Formula  Space group  Case  Functional  Result
La12Ru6In  Im-3  99Ru Mössbauer spectrum  r2SCAN  Ru IS vs. Ru metal 0.04 mm/s; Mössbauer quadrupole coupling of ruthenium 0.55 mm/s; principal component of the electric field gradient at the ruthenium site 7.08 ×10²¹ V/m²; Ru quadrupolar asymmetry parameter η<sub>Q</sub> 0.75
LaRuZn<sub>4</sub>  Cmmm, no. 65  99Ru Mössbauer resonance  r2SCAN  Ru IS vs. Ru metal -0.31 mm/s; Mössbauer quadrupole coupling of ruthenium 1.42 mm/s; principal component of the electric field gradient at the ruthenium site 18.3 ×10²¹ V/m²; Ru quadrupolar asymmetry parameter η<sub>Q</sub> 0.47
RuZnGe<sub>4</sub>  I4/mcm, no. 140  99Ru Mössbauer resonance  r2SCAN  Ru IS vs. Ru metal -0.46 mm/s; Mössbauer quadrupole coupling of ruthenium 0.03 mm/s
Sc<sub>4</sub>Ni<sub>2</sub>Ru  R-3m, no. 166  99Ru Mössbauer resonance  r2SCAN  Ru IS vs. Ru metal 0.01 mm/s; Mössbauer quadrupole coupling of ruthenium 0.05 mm/s; principal component of the electric field gradient at the ruthenium site 0.65 ×10²¹ V/m²; Ru quadrupolar asymmetry parameter η<sub>Q</sub> 0.00
Zr<sub>6</sub>RuIr<sub>5</sub>  P2/m, no. 10  99Ru Mössbauer resonance  r2SCAN  Ru IS vs. Ru metal -0.12 mm/s; Mössbauer quadrupole coupling of ruthenium 0.36 mm/s; principal component of the electric field gradient at the ruthenium site 4.67 ×10²¹ V/m²; Ru quadrupolar asymmetry parameter η<sub>Q</sub> 0.67
LaRuGa5  P4/mmm  99Ru Mössbauer spectrum  r2SCAN  Ru IS vs. Ru metal -0.34 mm/s; Mössbauer quadrupole coupling of ruthenium -0.04 mm/s; principal component of the electric field gradient at the ruthenium site -0.53 ×10²¹ V/m²; Ru quadrupolar asymmetry parameter η<sub>Q</sub> 0.00
TaNiRuZn  I-4m2  99Ru Mössbauer spectrum  r2SCAN  Ru IS vs. Ru metal -0.11 mm/s; Mössbauer quadrupole coupling of ruthenium 0.12 mm/s; principal component of the electric field gradient at the ruthenium site 1.57 ×10²¹ V/m²; Ru quadrupolar asymmetry parameter η<sub>Q</sub> 0.00
La2Mg4NiRu  Amm2  99Ru Mössbauer spectrum  r2SCAN  Ru IS vs. Ru metal -0.07 mm/s; Mössbauer quadrupole coupling of ruthenium -1.03 mm/s; principal component of the electric field gradient at the ruthenium site -13.4 ×10²¹ V/m²; Ru quadrupolar asymmetry parameter η<sub>Q</sub> 0.18
La<sub>3</sub>Ru<sub>2</sub>Ag  P4/mmm, no. 123  99Ru Mössbauer resonance  r2SCAN  Ru IS vs. Ru metal 0.00 mm/s; Mössbauer quadrupole coupling of ruthenium 0.20 mm/s; principal component of the electric field gradient at the ruthenium site 2.59 ×10²¹ V/m²; Ru quadrupolar asymmetry parameter η<sub>Q</sub> 0.00
La<sub>6</sub>Ru<sub>2</sub>Ge  C2/c, no. 15  99Ru Mössbauer resonance  r2SCAN  Ru IS vs. Ru metal 0.13 mm/s; Mössbauer quadrupole coupling of ruthenium 1.01 mm/s; principal component of the electric field gradient at the ruthenium site 13.0 ×10²¹ V/m²; Ru quadrupolar asymmetry parameter η<sub>Q</sub> 0.08
GdRu4Sn6  I-42m  99Ru Mössbauer spectrum  r2SCAN  Ru IS vs. Ru metal -0.50 mm/s; Mössbauer quadrupole coupling of ruthenium 0.42 mm/s; principal component of the electric field gradient at the ruthenium site 5.38 ×10²¹ V/m²; Ru quadrupolar asymmetry parameter η<sub>Q</sub> 0.18
Sc<sub>8</sub>Ru<sub>2</sub>In  Imm2, no. 44  99Ru Mössbauer resonance  r2SCAN  Ru IS vs. Ru metal 0.14 mm/s; Mössbauer quadrupole coupling of ruthenium 0.62 mm/s; principal component of the electric field gradient at the ruthenium site 8.06 ×10²¹ V/m²; Ru quadrupolar asymmetry parameter η<sub>Q</sub> 0.89
Rb<sub>2</sub>RuTe<sub>3</sub>O<sub>12</sub>  R-3m, no. 166  99Ru Mössbauer resonance  r2SCAN  Ru IS vs. Ru metal -0.22 mm/s; Mössbauer quadrupole coupling of ruthenium -1.19 mm/s; principal component of the electric field gradient at the ruthenium site -15.3 ×10²¹ V/m²; Ru quadrupolar asymmetry parameter η<sub>Q</sub> 0.00
Y<sub>2</sub>RuGa<sub>4</sub>Ge<sub>2</sub>  I4/mmm, no. 139  99Ru Mössbauer resonance  r2SCAN  Ru IS vs. Ru metal -0.33 mm/s; Mössbauer quadrupole coupling of ruthenium 0.07 mm/s; principal component of the electric field gradient at the ruthenium site 0.91 ×10²¹ V/m²; Ru quadrupolar asymmetry parameter η<sub>Q</sub> 0.00
La<sub>2</sub>MgRuO<sub>6</sub>  R-3, no. 148  99Ru Mössbauer resonance  r2SCAN  Ru IS vs. Ru metal -0.22 mm/s; Mössbauer quadrupole coupling of ruthenium -1.36 mm/s; principal component of the electric field gradient at the ruthenium site -17.6 ×10²¹ V/m²; Ru quadrupolar asymmetry parameter η<sub>Q</sub> 0.00
La<sub>2</sub>Ru<sub>2</sub>Ge<sub>2</sub>B  C2/m, no. 12  99Ru Mössbauer resonance  r2SCAN  Ru IS vs. Ru metal -0.19 mm/s; Mössbauer quadrupole coupling of ruthenium 0.19 mm/s; principal component of the electric field gradient at the ruthenium site 2.44 ×10²¹ V/m²; Ru quadrupolar asymmetry parameter η<sub>Q</sub> 0.52
La<sub>3</sub>Ru<sub>2</sub>Zn  P4/mmm, no. 123  99Ru Mössbauer resonance  r2SCAN  Ru IS vs. Ru metal -0.07 mm/s; Mössbauer quadrupole coupling of ruthenium 0.05 mm/s; principal component of the electric field gradient at the ruthenium site 0.71 ×10²¹ V/m²; Ru quadrupolar asymmetry parameter η<sub>Q</sub> 0.00
YScRuSi2  I-4m2  99Ru Mössbauer spectrum  r2SCAN  Ru IS vs. Ru metal -0.33 mm/s; Mössbauer quadrupole coupling of ruthenium -0.07 mm/s; principal component of the electric field gradient at the ruthenium site -0.92 ×10²¹ V/m²; Ru quadrupolar asymmetry parameter η<sub>Q</sub> 0.00
Sr<sub>4</sub>Ru<sub>6</sub>O<sub>18</sub>F  I23, no. 197  99Ru Mössbauer resonance  r2SCAN  Ru IS vs. Ru metal 0.07 mm/s; Mössbauer quadrupole coupling of ruthenium -0.34 mm/s; principal component of the electric field gradient at the ruthenium site -4.33 ×10²¹ V/m²; Ru quadrupolar asymmetry parameter η<sub>Q</sub> 0.15
UPuRuPd  F-43m, no. 216  99Ru Mössbauer resonance  r2SCAN  Ru IS vs. Ru metal -0.12 mm/s; Mössbauer quadrupole coupling of ruthenium 0.01 mm/s; principal component of the electric field gradient at the ruthenium site 0.143 ×10²¹ V/m²; Ru quadrupolar asymmetry parameter η<sub>Q</sub> 0.00
RuLa7Cl12  No. 148  Mössbauer signal from 99Ru nuclei  r²SCAN+rVV10  Ru IS vs. Ru metal 0.64 mm/s; Mössbauer quadrupole coupling of ruthenium -0.25 mm/s; principal component of the electric field gradient at the ruthenium site -3.18 ×10²¹ V/m²; Ru quadrupolar asymmetry parameter η<sub>Q</sub> 0.00
La<sub>2</sub>RuAgZn  P2<sub>1</sub>/m, no. 11  99Ru Mössbauer resonance  r2SCAN  Ru IS vs. Ru metal 0.06 mm/s; Mössbauer quadrupole coupling of ruthenium -1.19 mm/s; principal component of the electric field gradient at the ruthenium site -15.4 ×10²¹ V/m²; Ru quadrupolar asymmetry parameter η<sub>Q</sub> 0.19
CaRu(PO<sub>4</sub>)<sub>2</sub>  C2/m, no. 12  99Ru Mössbauer resonance  r2SCAN  Ru IS vs. Ru metal -0.32 mm/s; Mössbauer quadrupole coupling of ruthenium -1.32 mm/s; principal component of the electric field gradient at the ruthenium site -17.1 ×10²¹ V/m²; Ru quadrupolar asymmetry parameter η<sub>Q</sub> 0.78
Sc2HfRu2  Cmmm  99Ru Mössbauer spectrum  r2SCAN  Ru IS vs. Ru metal 0.00 mm/s; Mössbauer quadrupole coupling of ruthenium 0.34 mm/s; principal component of the electric field gradient at the ruthenium site 4.37 ×10²¹ V/m²; Ru quadrupolar asymmetry parameter η<sub>Q</sub> 0.34